Sc5AsSe5 (space group C2/m); r2SCAN; electronic density of states at the Fermi level N(EF): 0.34 per eV per atom
V6RuSi (space group Pm-3); r2SCAN; electronic density of states at the Fermi level N(EF): 0.76 per eV per atom
Zr2MoRu (space group P4/mmm); r2SCAN; electronic density of states at the Fermi level N(EF): 0.78 per eV per atom
TaNb4W4 (space group I4/mmm); r2SCAN; electronic density of states at the Fermi level N(EF): 0.71 per eV per atom
NiPd2Pt6 (space group C2/m); r2SCAN; electronic density of states at the Fermi level N(EF): 1.16 per eV per atom
Sc4Ir2Al (space group R-3m); r2SCAN; electronic density of states at the Fermi level N(EF): 0.53 per eV per atom
Sc5ZrSb6 (space group C2/m); r2SCAN+rVV10; electronic density of states at the Fermi level N(EF): 0.25 per eV per atom
V6FeGa (space group Pm-3); r2SCAN; electronic density of states at the Fermi level N(EF): 0.66 per eV per atom
LaPdAlN (space group P4/nmm); r2SCAN; electronic density of states at the Fermi level N(EF): 0.33 per eV per atom
Ba3Ag3In8 (space group Immm); r2SCAN; electronic density of states at the Fermi level N(EF): 0.39 per eV per atom
Ag3P2S8 (space group P-3m1); r2SCAN+rVV10; electronic density of states at the Fermi level N(EF): 0.20 per eV per atom
Y2Mo3Si4 (space group P21/c); r2SCAN; electronic density of states at the Fermi level N(EF): 0.32 per eV per atom
SrCuPu2N4 (space group Cmcm); r2SCAN; electronic density of states at the Fermi level N(EF): 0.47 per eV per atom
SrCr5Se8 (space group Cm); r2SCAN; electronic density of states at the Fermi level N(EF): 0.29 per eV per atom
EuMgPd (space group Pnma); r2SCAN; electronic density of states at the Fermi level N(EF): 0.59 per eV per atom
BaRh2Si (space group Pmmn); r2SCAN; electronic density of states at the Fermi level N(EF): 0.35 per eV per atom
C14 MgCo2 (space group P63/mmc); r2SCAN; electronic density of states at the Fermi level N(EF): 0.78 per eV per atom
Nb9Mo7 (space group Pm-3m); r2SCAN; electronic density of states at the Fermi level N(EF): 0.61 per eV per atom
Mg2SbS (space group R-3m); r2SCAN; electronic density of states at the Fermi level N(EF): 0.24 per eV per atom
Hf5Rh4Zn (space group P4/mmm); r2SCAN; electronic density of states at the Fermi level N(EF): 0.67 per eV per atom
Ba2ZnTaO6 (space group Fm-3m); r2SCAN; electronic density of states at the Fermi level N(EF): 0.49 per eV per atom
Sc2Ni2In (space group Cmmm); r2SCAN; electronic density of states at the Fermi level N(EF): 0.58 per eV per atom
Ti5WC6 (space group C2/m); r2SCAN; electronic density of states at the Fermi level N(EF): 0.28 per eV per atom
Ba2Pd4SnBi3 (space group P-4m2); r2SCAN+rVV10; electronic density of states at the Fermi level N(EF): 0.53 per eV per atom